Calculated properties

spinel copper(II) gallate in Fd3̄m was studied in GGA-PBEsol, where its bulk modulus equals 184 GPa.
rocksalt scandium monophosphide in Fm3̄m was studied in r²SCAN, where its density of states N(E) averaged over approximately EF ± 0.2 eV equals 0.103 states/eV per atom.
Pb₄As₂O in I4/mmm was studied in GGA-PBEsol, where its calculated density equals 9.320 g/cc, its average nearest-neighbor distance equals 2.637 Å, its a-axis lattice constant equals 4.782 Å, its lattice parameter c equals 15.50 Å and its mean distance d_avg of the 2 nearest atoms from the Pb site equals 2.607 Å.
Within SCAN, ZrWN in P3m1 is found to have a cell volume per atom of 13.9 A^3/atom.
Within PW91, Ru₃Ir₂Co in P3̄m1 (uniaxial strain ∥ [0001]: -1.5%) is found to have a total magnetic moment per atom of 0.22 Bohr magnetons per atom.
PbZrO₂I₂ in P4mm was studied in HSE06@PBE, where its computed smallest valence-to-conduction band gap at the same k-point equals 3.331 eV.
Within GGA-PBEsol, a freestanding sheet of MoSSe (+1.2% in-plane biaxial strain) (remark: without LO-TO splitting) is found to have a highest Γ-point phonon frequency of 434 cm-1.
CdCoF4 in Cmmm (spins ferromagnetic) was studied in rSCAN, where its total magnetic moment per atom equals 0.50 Bohr magnetons per atom.